Simulation summary

We ran PET-OMat-S (machine-learned potential) on tetragonal CrV7 (I4/mmm) (remark: without LO-TO splitting) and found that its top optical phonon is 275 cm⁻¹.
We ran DFT (PBEsol) on Pt8PdAl2 (C2/m) (remark: without LO-TO splitting) and found that its top optical phonon is 311 cm⁻¹.
When tetragonal BaPRu (P4/nmm) is calculated with PET-MAD-S 1.6 (machine-learned potential) (remark: without LO-TO splitting), the top optical phonon is 366 cm⁻¹.
We ran PET-OMAD-S (machine-learned potential) on orthorhombic Ir5PtSc6 (Cmmm) (remark: without LO-TO splitting) and found that its top optical phonon is 330 cm⁻¹.
We ran PET-MAD-S 1.6 (machine-learned potential) on monoclinic GaO5SrW (C2/c) (remark: without LO-TO splitting) and found that its top optical phonon is 793 cm⁻¹.
We ran Stillinger-Weber (force field) on monoclinic CdHg2Te5Zn2 (C2) (remark: without LO-TO splitting) and found that its top optical phonon is 262 cm⁻¹.
We ran rVV10 on HfTaSe2Te2 (P2/m) (remark: without LO-TO splitting) and found that its top optical phonon is 210 cm⁻¹.
We ran Stillinger-Weber (force field) on Hg3S2Se (Cmc21) (remark: without LO-TO splitting) and found that its top optical phonon is 347 cm⁻¹.
When trigonal GaInTe (P3m1) is calculated with MACE-MPA-0 (machine-learned potential) (remark: without LO-TO splitting), the top optical phonon is 122 cm⁻¹.
We ran PET-MAD-S 1.6 (machine-learned potential) on trigonal AlMo2 (P-3m1) (remark: without LO-TO splitting) and found that its top optical phonon is 333 cm⁻¹.
When orthorhombic Ta11W (Cmmm) is calculated with PET-OMat-S (machine-learned potential) (remark: without LO-TO splitting), the top optical phonon is 162 cm⁻¹.
We ran DFT (PBEsol) on V2Mo5 (C2/m) (remark: without LO-TO splitting) and found that its top optical phonon is 302 cm⁻¹.
When monoclinic GaInSe3 (P21/m) is calculated with PET-OMAD-S+D3(BJ) (machine-learned potential) (remark: without LO-TO splitting), the top optical phonon is 273 cm⁻¹.
When trigonal Al4Cu2Ni3Pt (P3m1) is calculated with DFT (PBEsol) (remark: without LO-TO splitting), the top optical phonon is 394 cm⁻¹.
We ran DFT (PBEsol) on tetragonal Cr4NiV5 (P4/mmm) (remark: without LO-TO splitting) and found that its top optical phonon is 340 cm⁻¹.
When Ir2RhCo3 (P3m1) is calculated with MACE-MPA-0 (machine-learned potential) (remark: without LO-TO splitting), the top optical phonon is 233 cm⁻¹.